First-principles data

compound  space group  system  functional  remark  result
gaseous HOCl  -  name: hypochlorous acid  binary-encounter-Bethe (BEB) theory on Hartree-Fock orbitals with an ωB97M-V threshold  not checked against measurements  electron-impact total ionization cross section (TICS) at 100 eV 4.86 Å²; electron-impact total ionization cross section (TICS) at 200 eV 3.99 Å²; electron-impact total ionization cross section (TICS) at 500 eV 2.40 Å²; electron-impact total ionization cross section (TICS) at 1000 eV 1.46 Å²
adsorbed atomic H on Ni/Si-terminated, (111)-oriented NiSi predosed with Si to a coverage of 2.6 × 10¹⁴ adatoms/cm²  -  periodic surface cell of 1.16 square nanometres  rev-vdW-DF2  -  q_ads (Bader) -0.60 e; adsorption-induced work function shift Δφ -0.03 eV; top harmonic vibrational frequency of the adsorbed species 2029 cm⁻¹
Rh  Fm-3m  randomly placed interstitial B atoms, 12.0 per 100 lattice sites  PBEsol  -  minimum B–B nearest-neighbor distance 2.61 Å; shortest B–Rh distance 1.94 Å; minimum Rh–Rh nearest-neighbor distance 2.52 Å
freestanding (100)-oriented monoclinic ZrO2 (P21/c) thin film with a thickness of 7 cation layers  -  bare surfaces  r2SCAN+rVV10  not checked against measurements  mean nearest-neighbor cation–anion distance in cation layer 1 from the face with higher E_vac 2.086 Å; mean nearest-neighbor cation–anion distance in cation layer 2 from the face with higher E_vac 2.140 Å; mean nearest-neighbor cation–anion distance in cation layer 3 from the face with higher E_vac 2.144 Å; mean nearest-neighbor cation–anion distance in cation layer 4 from the face with higher E_vac 2.144 Å; mean nearest-neighbor cation–anion distance in cation layer 5 from the face with higher E_vac 2.142 Å; mean nearest-neighbor cation–anion distance in cation layer 6 from the face with higher E_vac 2.158 Å
α-cristobalite SiO2(101) slab bearing 4.9 single silanols (≡Si-OH) per square nanometer of surface  -  band of the Mo-O stretch of OH bonded to Mo (mixed with the motion of the slab's own bonds; one mode per cell) at the reacting site after the step O-MoCl4* + H2O → O-MoCl3(OH)* + HCl (earlier: MoCl5 binds at O-H and loses Cl as HCl), slab model with a cell area of 1.6 nm²  PBEsol  not checked against measurements; the product may have lower forms; less sure, as it couples to atoms that were held  integrated IR absorption intensity per cell, polarised along the surface normal 19 km/mol
gaseous BH3(SMe2)  -  name: (dimethyl sulfide)trihydridoboron  CCSD(T)//ωB97X-D3(BJ)  not checked against measurements  VIE 10.26 eV; adiabatic ionization energy 9.20 eV
β-gallia  -  pair made of a gallium vacancy defect and zirconium at the gallium position, at the global minimum of its migration energy profile  PBEsol  depends on the cell's size; a rival form or path lies close; not checked against measurements  min eig(P_ij), elastic dipole tensor, q = -2, E_F − E_VBM = 0 (positive for expansion) 2.4 eV; P_2 (principal elastic dipole components ordered P_1 ≤ P_2 ≤ P_3, positive = expansive), q = -2, E_F = E_VBM 8.2 eV; largest principal value of the elastic dipole tensor in charge state -2 with the Fermi level at the VBM (positive for lattice expansion) 17.0 eV
(0001)-oriented β-Si3N4 with surface concentrations of 6.0 × 10¹⁴ NH2/cm² and 6.0 × 10¹⁴ NH/cm²  -  Hf atom (in C4H14HfN3; bonded to 3 N, and to 2 N of the surface) of the adsorbed product of the step N-Hf(NMe2)3* + NH3 → N-Hf(NH2)(NMe2)2* + HNMe2 (earlier: Hf(NMe2)4 binds at N-H and loses NMe2 as HNMe2), coverage = 0.67/nm2  r2SCAN ΔSCF on r2SCAN+rVV10 geometries  not checked against measurements; the product may have lower forms; less sure for a transition metal in a compound  ΔE_b(Hf 4f7/2) with respect to Hf with 4 N nearest neighbors in gaseous Hf[N(CH3)2]4 -1.11 eV; initial-state part of the Hf 4f7/2 shift (relative to Hf bonded to 4 N in gaseous Hf(NMe2)4) -0.29 eV; final-state (screening) part of the Hf 4f7/2 shift (relative to Hf bonded to 4 N in gaseous Hf(NMe2)4) -0.82 eV
amorphous TiO2 with 4.1 OH per 100 Å² of surface  -  reaction O-H* + Si(nPr)(OMe)3 → O-Si(nPr)(OMe)2* + MeOH (Si(nPr)(OMe)3 = trimethoxy(propyl)silane), cell footprint 1.46 nm², gas pressure set to 10 Pa  transition-state theory on HSE06-D3(BJ)//r2SCAN+rVV10  r2SCAN+rVV10 missed its lab check on sticking probabilities; one patch of a glass that a learned potential made; the saddle covers only part of the step; the saddle may be that of another motion; with estimated vibrations  log10(r_net / s⁻¹) per site at 150 °C, competing reactions neglected 3.3; log10(r_net / s⁻¹) per site at 250 °C, competing reactions neglected 2.0; log10(r_net / s⁻¹) per site at 350 °C, competing reactions neglected 0.8; log10(r_net / s⁻¹) per site at 450 °C, competing reactions neglected -0.1
amorphous InGaZnO4  -  Ga atom (bonded to 4 O; 3.28 Å from the defect) at an O vacancy holding one H (charge -1; as H on metal; the missing O was bonded to 3 In and 1 Ga; nearest metals Ga at 1.5 Å, Zn at 1.9 Å, Ga at 2.2 Å, Zn at 3.2 Å and Ga at 3.3 Å)  r2SCAN  not checked against measurements; a learned potential made the glass; metals trap two of the electrons, and in HSE06 such forms are almost never as stable as charge +1; without the cell's charged background, about 0.2 eV higher per unit of positive charge; with the core hole its sign may differ  initial-state ΔBE(Ga 1s) vs. the Ga mean in the defect-free film 0.03 eV; ΔE_B(Ga 1s, initial state) with respect to the same site in the defect-free cell 0.00 eV
elementary step Al(CH2CHCH2)Cl2* → AlCl2* + CH2CHCH2* on NiAl(110) with mixed Al/Ni termination  -  -  optB88-vdW//rev-vdW-DF2  the same calculation in rev-vdW-DF2 missed its lab check  activation energy (E_a) relative to the adsorbed reactant state 0.45 eV; transition-state energy relative to the gas-phase reactant -1.50 eV
Ti-site-substituted BaTiO3 in the perovskite structure (3 Hf per 8 f.u.)  -  solid solution modeled by a single SQS, zero applied stress, Cm space group, a ≤ b ≤ c in pseudocubic notation  LDA  not checked against measurements; includes local shifts around the defects  average polar shift of Ti in the a direction 0.045 Å; mean Ti polar displacement along the b axis 0.109 Å; average polar displacement of Ti along c 0.109 Å
gaseous MoOCl(OMe)  -  name: chloro(methoxo)oxomolybdenum  ωB97M-V//ωB97X-D3(BJ)  -  Mo 4d character of the excess-electron orbital in the relaxed anion 70 %; Mo 5s character of the excess-electron orbital in the relaxed anion 25 %; r_rms (added-electron orbital, anion at its optimized geometry) 1.6 Å
clean (100) surface of TiN  -  reaction thiophene → C4H4S* (with its ring open), 1.16 nm² periodic slab model  rev-vdW-DF2//r2SCAN+rVV10  r2SCAN+rVV10 missed its lab check on barriers  E_a from the adsorbed state 0.84 eV; saddle-point energy relative to the isolated reactants -0.07 eV
HfO2-on-germanium system with (001) substrate orientation  -  Hf atom (bonded to 7 O at 2.03 to 2.20 Å; 5.4 Å into the amorphous HfO2 from the interface) in a stack  HSE06  one small model of the interface  q_Hf (IAO, ground state) 1.51 e
zinc(II) sulfide  F-43m, cubic  60° perfect dislocation, slip vector 1/2⟨110⟩ on (111), dislocation line ∥ ⟨110⟩, minimum-energy core of those found, 18 Å between the two cores of the dipole  HSE06 on r2SCAN geometries  this method missed its lab check  highest occupied level relative to the bulk VBM, over both cores (bulk band gap 3.38 eV) 1.01 eV; E_LUMO − E_VBM(bulk), lowest over both cores (bulk E_g = 3.38 eV) 3.14 eV
aqueous [B(OH)3-OH]⁻  -  prior to attack on the bond marked by the dash  ωB97M-V/SMD//B3LYP-D4  -  Wiberg index of the scissile B–O bond to the leaving group 0.77; IAO charge on the central B atom 0.91 e; IAO atomic charge on the departing O atom -0.86 e; HOMO level -10.080 eV; LUMO energy (may be a diffuse state) 0.796 eV
clean C54-TiSi2(001)  -  reaction MoOF4 → MoF4* + O* (with further changes of bonds), cell footprint 1.57 nm², gas pressure set to 10 Pa  transition-state theory on r2SCAN+rVV10  this method missed its lab check on sticking probabilities; a higher saddle may lie on the way; a lower path may exist; a lower, reacted state exists; a structure isn't fully relaxed; other bonds change too; the slab has a lower form; with estimated vibrations  log10(r_net / s⁻¹) per site at 150 °C, competing reactions neglected 4.3; log10(r_net / s⁻¹) per site at 250 °C, competing reactions neglected 4.2; log10(r_net / s⁻¹) per site at 350 °C, competing reactions neglected 4.2; log10(r_net / s⁻¹) per site at 450 °C, competing reactions neglected 4.2
gas-phase dissociation AlH(OMe) → AlH + OCH3  -  -  r2SCAN-D4//ωB97X-D3(BJ)  not checked against measurements  BDE(0 K) 3.56 eV
excess Au atom in non-crystalline Ta50C25N25  -  optimized from starting points in the largest free-volume pockets, avg. over sites  r2SCAN  not checked against measurements; a learned potential made the glass  incorporation energy with respect to bulk Au 1.53 eV
transition state for C penetration into the Si-terminated CoSi2(111) surface  -  2.0 C atoms per nm², between the lowest-energy site up to 2.58 Å below the surface and the lowest-energy site 2.58–5.16 Å below it  rev-vdW-DF2  the saddle leads to a state with a displaced host atom  vertical position of C above the clean surface's outermost atoms -4.57 Å; shortest C–Si distance 1.80 Å; shortest C–Co distance 1.87 Å; Bader charge of the carbon atom -2.06 e
clean Ru(0001) surface  -  reaction Ru(chd)(CO)3 → C9H7O3Ru* + H* (by C-H scission; Ru(chd)(CO)3 = tricarbonyl(1,3-cyclohexadiene)ruthenium) at a full inhibitor layer of trimethoxy(propyl)silane (bound by Si(nPr)(OMe)3 → SiC6H15O3* + ½ H2; 1.9 per nm²), cell footprint 1.57 nm², gas pressure set to 10 Pa  transition-state theory on optB88-vdW//r2SCAN+rVV10  not checked against measurements; an unconfirmed saddle; the inhibitors move aside, over an unknown barrier; with estimated vibrations  log10 of the surface reaction rate constant relative to the adsorbed state, k in s⁻¹, T = 250 °C -4.9
gas-phase reaction B(OH)2 → B(OH) + OH  -  -  PBE0-D3(BJ)  not checked against measurements  DH_298 (bond dissociation enthalpy) 430.1 kJ mol⁻¹; reaction entropy change at 298 K, 1 bar 149 J/(mol K)
a free-standing (011) film of 8 cation layers cut from polar orthorhombic (Pca21) HfO2  -  polar axis c, 1×2 cell, with 1 × (F⁻ added on the positive face and O replaced by F on the negative face) per 74 Å² cell  r2SCAN+rVV10  not checked against measurements  mean bond length of F bound to 1 cation (at the polarization's negative face) 1.91 Å; mean Bader charge of F bound to 1 cation (at the polarization's negative face) -0.70 e; mean M–(μ_2-O) bond distance on the face with negative bound charge 2.00 Å; average Bader charge of O bonded to 2 cations at the negative polar face -1.28 e; mean M–(μ_3-O) bond distance on the face with negative bound charge 2.10 Å; average Bader charge of O bonded to 3 cations at the negative polar face -1.30 e
Lu,Ta-codoped polar orthorhombic ZrO2 (Pca2₁) with 3.12% Lu and 3.12% Ta on the cation sites  -  fully relaxed (zero stress), one Zr30LuTaO64 SQS realization, single ferroelectric domain, Voigt axes 1 ∥ long lattice vector and 3 ∥ P counted from fluorite  r2SCAN  not checked against measurements  C44 86 GPa; C55 83 GPa; C66 120 GPa
c-elemental silicon  -  substitutional palladium atom, charge +1, spin 1/2, about C3v symmetry, nucleus: Si with 4 Si at 2.35 to 2.37 Å, 7.83 Å from the atom with the most spin, mean of 3 alike  HSE06  -  atomic spin population (Voronoi partitioning) 0.012 electrons; atomic s spin population ρ_s (PAW sphere) 0.001 electrons; local p-channel spin population (PAW-sphere projection) 0.005 electrons
body-centered cubic molybdenum  -  pair made of a single vacancy and a substitutional zirconium atom, at the global minimum of its migration energy profile  PBEsol  this method missed its lab check  relaxation volume ΔV_rel -1.1 Å³
non-crystalline In-Ga oxide of metal composition In:Ga = 1:1  -  In atom (neighbours O at 2.10, 2.19, 2.23, 2.27, 2.31, 2.49 and 2.62 Å; nearest metal Ga at 3.13 Å; 4.01 Å from the defect) at an O vacancy (charge +1; the missing O was bonded to 2 In and 1 Ga; nearest metals Ga at 2.0 Å, In at 2.1 Å, In at 2.2 Å, Ga at 3.7 Å and In at 3.7 Å)  r2SCAN  a learned potential made the glass; this form is never the stable one in HSE06  s contribution to the local spin moment in the PAW sphere 0.003 electrons; l = 1 projected spin population in the atom's PAW augmentation sphere 0.000 electrons; d-orbital spin population in the atom's PAW sphere 0.000 electrons
amorphous Al2O3 with 5.4 HCl nm⁻² adsorbed on the clean surface  -  in-plane supercell area: 1.11 nm2  r2SCAN+rVV10  a rebuilt layer, which a real surface needn't reach; one patch of a glass that a learned potential made  mean net atomic charge (Bader) of added H with 1 O neighbors 0.62 e; average H–O bond length of added H bonded to 1 O 0.976 Å
3C-SiC:B (F-43m, 1.56% of C sites, [B] = 7.6×10²⁰ cm⁻³)  -  periodic dopants in charge state q = 0, undoped lattice parameters from r2SCAN, w/o SOC  LAK on r2SCAN geometries  not checked against measurements; its carriers are neither clearly free nor bound; the valence band edge is ill-defined  doping-induced valence-band-edge shift ΔE_v for the lowest split component (minority spin) -0.182 eV; minority-spin spectral weight carried by the lowest level arising from the splitting of the valence band maximum (VBM) 51 %; doping-induced energy shift of the second-lowest VBM sublevel, minority spin 0.340 eV; minority-spin spectral weight of the second-lowest level of the split valence band edge 48 %
nitrogen incorporated in place of oxygen in an amorphous oxide of In, Ga and Zn in the atomic ratio 3:2:1  -  nearest neighbors of the original O atom: Ga (1.91 Å), In (2.17 Å), In (2.21 Å), Zn (2.24 Å)  HISS  a learned potential made the glass; not checked against measurements, and a related check on crystals missed; one site in one model  (1+/1-) defect level below the bottom of the conduction band 1.50 eV; (1+/1-) defect level above the top of the valence band 1.86 eV
adsorbed NH2 + adsorbed O → adsorbed NH + adsorbed OH on Al-terminated Al3Ta(110)  -  -  optB88-vdW//rev-vdW-DF2  the same calculation in rev-vdW-DF2 missed its lab check  E_act vs. separately adsorbed reactants 1.09 eV